Calculated properties

CrAl4(110) surface (I4/m), slab thickness = 9.1 Å; HSE06; mean density of states in a window of roughly ±0.2 eV centred on EF 0.458 states/eV per atom; spin polarization near the Fermi level 10.27 %; largest on-site spin moment 3.275 μ_B
Pd3Sb2(010) surface (Ibam), slab thickness = 21.7 Å; LDA; mean density of states in a window of roughly ±0.2 eV centred on EF 0.410 states/eV per atom
Pd2CuIn (I4/mmm), (100) surface, 8.1 Å film; optB88-vdW; mean density of states in a window of roughly ±0.2 eV centred on EF 0.420 states/eV per atom
Ca6NiSb2 (P-62m), (10-10) surface, 21.4 Å film; MS-PBEl; mean density of states in a window of roughly ±0.2 eV centred on EF 0.577 states/eV per atom